Ge6Ni6Y (space group P6/mmm) by LDA => D(E) averaged from about 0.4 eV below to about 0.4 eV above EF 0.546 states/eV per atom
Ag2CaSn (space group Pmmn), hafnium on the calcium site, 1/8 substitution by HSE06 => D(E) averaged from about 0.4 eV below to about 0.4 eV above EF 0.229 states/eV per atom
In6Se5S (space group P3m1), Cl substituting for S, 1 in 4 by RS-DDH => calculated HOMO-LUMO gap 0.000 eV
CoO2 (space group R-3m), sheet, N = 4 layers by rVV10 => magnetic moment per atom 0.3 Bohr magnetons per atom
GaN8Sc6Y (space group Pmm2), neutral missing scandium atom (site 2 of 6), vs. pure elements, 32 atoms/cell by r2SCAN => E_f 10.0 eV
CoCu6Ni3 (space group C2) by HSE06 => D(E) averaged from about 0.4 eV below to about 0.4 eV above EF 0.258 states/eV per atom, spin polarisation near the Fermi level -14.93 %, maximum spin magnetic moment on a single atom 2.169 μB
Fe5Ni3PdPt (space group P4mm), (110) face, 3.7 Å thin film by HSE06 => work function 4.5 eV
WHg2TlF6 (space group Immm), S substituting for F (site 1 of 2), 1 in 18 by PBEsol => D(E) averaged from about 0.4 eV below to about 0.4 eV above EF 0.765 states/eV per atom
SSe3Sn2 (space group Pmn21), sheet, N = 2 layers by HSEsol => calculated smallest direct gap 1.515 eV
InN4Sc2Y (space group Pmmm) by HSE06 => calculated widest DOS gap near the Fermi level EF 1.722 eV, calculated HOMO-LUMO gap 1.722 eV
GaIn3PSb3 (space group Cm), (010) face, 11.1 Å thin film by r2SCAN => mean distance to the closest neighbouring atom 2.599 Å, geometric slab thickness excluding atomic radii 9.640 Å, shortest interatomic contact 2.313 Å
La4STe3 (space group R-3m), (11-20) face, 6.5 Å thin film by r2SCAN => work function 2.6 eV
Si3Y (space group I4/mmm), nickel on the silicon site (site 2 of 2), 1/24 substitution by r2SCAN+SOC => D(E) averaged from about 0.4 eV below to about 0.4 eV above EF 0.335 states/eV per atom
Al4AuPdY2 (space group Amm2) by PBEsol => D(E) averaged from about 0.2 eV below to about 0.2 eV above EF 0.259 states/eV per atom, GH 63.40 GPa, Hill-averaged Young's modulus 158.1 GPa, Poisson's ratio (Hill) 0.247, polycrystalline P-wave velocity 5.375 km s⁻¹, polycrystalline transverse sound velocity 3.117 km s⁻¹
Hf2N4NbV (space group P3m1) by PBEsol+DMFT => largest persistent d-electron local moment in the paramagnet 0.309 μB, largest equal-time local magnetic moment of any d shell 1.763 μB
NiMoF6 (space group R-3), neutral H interstitial, 32-atom cell by r2SCAN+rVV10 => calculated widest DOS gap near the Fermi level EF 0.902 eV, calculated HOMO-LUMO gap 0.000 eV
As2IrSc6 (space group P-62m), (10-10) face, 6.3 Å thin film by PBEsol => D(E) averaged from about 0.2 eV below to about 0.2 eV above EF 1.115 states/eV per atom
InSb2S4F, Ge substituting for Sb (5-fold site) in a sheet, 1 in 8 by LDA (remark: doubtful) => conduction band minimum below the vacuum level 5.2 eV
CsLaTe2 (space group R3m), (11-20) face, 11.7 Å thin film by PBEsol+D3(BJ) => IP 3.9 eV
Ba3Cr2S6 (space group R-3c) by DD-RSH-CAM (remark: not the ground state) => calculated widest DOS gap near the Fermi level EF 2.376 eV, calculated HOMO-LUMO gap 2.376 eV, maximum spin magnetic moment on a single atom 3.223 μB
NbRhZr2 (space group P4/mmm), iridium on the rhodium site, 1/8 substitution by r2SCAN-L => D(E) averaged from about 0.4 eV below to about 0.4 eV above EF 1.003 states/eV per atom
Al2CdS3Se (space group P1), phosphorus on the selenium site, 1/5 substitution by r2SCAN => a 5.626 Å, lattice parameter b 5.683 Å, cell length c 6.445 Å, average bond length at the dopant site (3 nearest neighbors) 2.399 Å, ΔV_atom/V_atom 0.173 %
HfCu4Zn4 (space group I4/mmm), (110) surface, 11.9 Å film by N12 (remark: doubtful: it includes the strain energy of another functional's geometry) => E_surf 1.2 J/m²
CoGe4Pt (space group R-3m) by r2SCAN+rVV10 => ΔHf -0.2 eV/atom